DFT results

Compound  Space group  System  Theory  Remark  Result
WInO<sub>4</sub>(001) surface  P2<sub>1</sub>/c, #14  film 10.6 angstroms in thickness  r²SCAN  -  ⟨d<sub>NN</sub>⟩ 1.903 angstrom; slab thickness between the outermost nuclei 10.52 angstrom; shortest interatomic contact 1.735 angstrom
W<sub>2</sub>MoCrN<sub>4</sub>(11-20) surface  P-6m2, #187  film 7.0 angstroms in thickness  r²SCAN  -  ⟨d<sub>NN</sub>⟩ 2.051 angstrom; slab thickness between the outermost nuclei 5.593 angstrom; shortest interatomic contact 1.917 angstrom
TiSi<sub>2</sub>C<sub>3</sub>(11-20) surface  P3m1, #156  film 9.4 angstroms in thickness  r²SCAN  -  ⟨d<sub>NN</sub>⟩ 1.867 angstrom; slab thickness between the outermost nuclei 8.239 angstrom; shortest interatomic contact 1.792 angstrom
Cs2TlAs  Amm2  (010) surface, 8.4 Å film  HSE06  -  ⟨d<sub>NN</sub>⟩ 3.176 angstrom; slab thickness between the outermost nuclei 6.477 angstrom; shortest interatomic contact 2.769 angstrom
MgYPt4Al2  R-3m  (11-20) surface, 4.3 Å film  r²SCAN  -  ⟨d<sub>NN</sub>⟩ 2.538 angstrom; slab thickness between the outermost nuclei 2.690 angstrom; shortest interatomic contact 2.477 angstrom
Co2Pd3  R-3m  (10-11) surface, 4.6 Å film  r²SCAN  -  ⟨d<sub>NN</sub>⟩ 2.452 angstrom; slab thickness between the outermost nuclei 3.985 angstrom; shortest interatomic contact 2.326 angstrom
Pt2PdNi3  P3m1  (11-20) surface, 8.0 Å film  GGA-PBEsol  -  ⟨d<sub>NN</sub>⟩ 2.454 angstrom; slab thickness between the outermost nuclei 6.717 angstrom; shortest interatomic contact 2.320 angstrom
Y<sub>2</sub>Al(001) surface  Pnma, #62  film 9.4 angstroms in thickness  GGA-PBEsol  -  ⟨d<sub>NN</sub>⟩ 3.018 angstrom; slab thickness between the outermost nuclei 7.824 angstrom; shortest interatomic contact 2.943 angstrom
In2HfO5  Cmcm  (001) surface, 5.4 Å film  HSE06  -  ⟨d<sub>NN</sub>⟩ 1.999 angstrom; slab thickness between the outermost nuclei 3.501 angstrom; shortest interatomic contact 1.935 angstrom
Sr2Fe2OSe2F2  I4/mmm  (100) surface, 8.0 Å film  GGA-PBEsol  -  ⟨d<sub>NN</sub>⟩ 2.286 angstrom; slab thickness between the outermost nuclei 6.530 angstrom; shortest interatomic contact 1.915 angstrom
Zr<sub>2</sub>Ti<sub>3</sub>N<sub>5</sub>(010) surface  Immm, #71  film 6.6 angstroms in thickness  r²SCAN  -  ⟨d<sub>NN</sub>⟩ 2.120 angstrom; slab thickness between the outermost nuclei 4.588 angstrom; shortest interatomic contact 2.024 angstrom
TiAuZn<sub>2</sub>(110) surface  F-43m, #216  film 8.8 angstroms in thickness  r²SCAN  -  ⟨d<sub>NN</sub>⟩ 2.641 angstrom; slab thickness between the outermost nuclei 7.576 angstrom; shortest interatomic contact 2.611 angstrom
Ti<sub>6</sub>CSb<sub>2</sub>(101) surface  Fm-3m, #225  film 14.3 angstroms in thickness  GGA-PBEsol  -  ⟨d<sub>NN</sub>⟩ 2.266 angstrom; slab thickness between the outermost nuclei 12.34 angstrom; shortest interatomic contact 2.030 angstrom
Ta<sub>2</sub>Mo<sub>3</sub>(001) surface  P4/mmm, #123  film 8.0 angstroms in thickness  r²SCAN  -  ⟨d<sub>NN</sub>⟩ 2.707 angstrom; slab thickness between the outermost nuclei 6.160 angstrom; shortest interatomic contact 2.686 angstrom
Ta<sub>4</sub>W(100) surface  I4/m, #87  film 7.3 angstroms in thickness  r²SCAN  -  ⟨d<sub>NN</sub>⟩ 2.715 angstrom; slab thickness between the outermost nuclei 6.171 angstrom; shortest interatomic contact 2.674 angstrom
TiPdAl  P63/mmc  (10-10) surface, 11.5 Å film  r²SCAN  -  ⟨d<sub>NN</sub>⟩ 2.542 angstrom; slab thickness between the outermost nuclei 10.31 angstrom; shortest interatomic contact 2.440 angstrom
V<sub>2</sub>Au(001) surface  C2/m, #12  film 17.7 angstroms in thickness  r²SCAN  -  ⟨d<sub>NN</sub>⟩ 2.552 angstrom; slab thickness between the outermost nuclei 16.43 angstrom; shortest interatomic contact 2.474 angstrom
LaYPS(11-20) surface  R3m, #160  film 10.1 angstroms in thickness  r²SCAN  -  ⟨d<sub>NN</sub>⟩ 2.777 angstrom; slab thickness between the outermost nuclei 8.277 angstrom; shortest interatomic contact 2.643 angstrom
Ti<sub>3</sub>CrRu<sub>4</sub>(110) surface  P4/mmm, #123  film 4.3 angstroms in thickness  r²SCAN  doubtful  ⟨d<sub>NN</sub>⟩ 2.504 angstrom; slab thickness between the outermost nuclei 2.276 angstrom; shortest interatomic contact 2.481 angstrom
Ag<sub>2</sub>Al(100) surface  P4/nmm, #129  film 7.1 angstroms in thickness  r²SCAN  -  ⟨d<sub>NN</sub>⟩ 2.760 angstrom; slab thickness between the outermost nuclei 5.594 angstrom; shortest interatomic contact 2.673 angstrom
Fe5Pt2PdNi2  P4/mmm  (110) surface, 7.4 Å film  GGA-PBEsol  -  ⟨d<sub>NN</sub>⟩ 2.473 angstrom; slab thickness between the outermost nuclei 5.763 angstrom; shortest interatomic contact 2.360 angstrom
YScN<sub>2</sub>(001) surface  I4<sub>1</sub>/amd, #141  film 13.9 angstroms in thickness  HSE06  -  ⟨d<sub>NN</sub>⟩ 2.245 angstrom; slab thickness between the outermost nuclei 11.77 angstrom; shortest interatomic contact 2.090 angstrom
Tl3Cd2I7  Pbam  (010) surface, 14.7 Å film  GGA-PBEsol  -  ⟨d<sub>NN</sub>⟩ 2.984 angstrom; slab thickness between the outermost nuclei 13.11 angstrom; shortest interatomic contact 2.739 angstrom
HfNb<sub>2</sub>WN<sub>4</sub>(11-20) surface  P-6m2, #187  film 7.4 angstroms in thickness  r²SCAN  -  ⟨d<sub>NN</sub>⟩ 2.093 angstrom; slab thickness between the outermost nuclei 6.049 angstrom; shortest interatomic contact 1.997 angstrom
BaRu<sub>2</sub>As<sub>2</sub>  -  slab cut parallel to the (101) plane, ca. 8 Å thick, in the ordered crystal's own setting, outermost As sites occupied by P  GGA-PBEsol  -  ⟨d<sub>NN</sub>⟩ 2.514 angstrom; vertical distance between the top and bottom atoms 6.266 angstrom; shortest interatomic distance between a substituted site and the remainder of the film 2.250 angstrom
RhPdAs(10-10) surface  P-62m, #189  film 11.1 angstroms in thickness  r²SCAN  -  ⟨d<sub>NN</sub>⟩ 2.443 angstrom; slab thickness between the outermost nuclei 9.649 angstrom; shortest interatomic contact 2.366 angstrom
SrGe  -  slab cut parallel to the (001) plane, approximately 10 Å thick, with Ba on the outermost Sr sites  GGA-PBEsol  -  ⟨d<sub>NN</sub>⟩ 2.896 angstrom; vertical distance between the top and bottom atoms 9.096 angstrom; shortest interatomic distance between a substituted site and the remainder of the film 3.333 angstrom
ZrPS  P4/nmm  (100) surface, 8.9 Å film  r²SCAN  -  ⟨d<sub>NN</sub>⟩ 2.619 angstrom; slab thickness between the outermost nuclei 7.398 angstrom; shortest interatomic contact 2.578 angstrom
NiCuIn<sub>4</sub>(101) surface  P4/mmm, #123  film 10.7 angstroms in thickness  r²SCAN  -  ⟨d<sub>NN</sub>⟩ 2.647 angstrom; slab thickness between the outermost nuclei 8.734 angstrom; shortest interatomic contact 2.617 angstrom
η-TiNi<sub>3</sub>(0001) surface  -  film 18.5 angstroms in thickness  r²SCAN  -  ⟨d<sub>NN</sub>⟩ 2.467 angstrom; slab thickness between the outermost nuclei 16.42 angstrom; shortest interatomic contact 2.419 angstrom
LuSeO<sub>3</sub>F(010) surface  P2<sub>1</sub>/m, #11  film 6.9 angstroms in thickness  HSE06  -  ⟨d<sub>NN</sub>⟩ 1.850 angstrom; slab thickness between the outermost nuclei 5.780 angstrom; shortest interatomic contact 1.682 angstrom
IrCo<sub>2</sub>Ni<sub>2</sub>Al<sub>5</sub>(110) surface  P4mm, #99  film 4.1 angstroms in thickness  r²SCAN  -  ⟨d<sub>NN</sub>⟩ 2.455 angstrom; slab thickness between the outermost nuclei 2.377 angstrom; shortest interatomic contact 2.425 angstrom